DFT results

r2SCAN meta-GGA predicts that Cd2 Sb2 Yb1 (P-3m1) has a density of 7.49 g/cm³, an energy above competing phases of -61 meV/atom, a cohesive energy of 2.41 eV/atom and a states at Fermi level of 0.17 per eV per atom.
r²SCAN+U predicts that Fe1 Li1 Ni1 O8 V2 (Cm) has a magnetic moment of 0.0 μB per atom.
DFT (PBE) predicts that La3V2N7 (I4/mmm) has a density of 6.59 g/cm³, an energy above competing phases of 231 meV/atom, a cohesive energy of 6.00 eV/atom and a states at Fermi level of 0.53 per eV per atom.
r2SCAN meta-GGA gives La1 S1 Se1 (P21/c) a formation energy of -2.1 eV per atom.